DFT results

[DFT-PBEsol] Ga2AsSb in Pmn21: calculated gap between the highest occupied and lowest unoccupied levels = 0.000 eV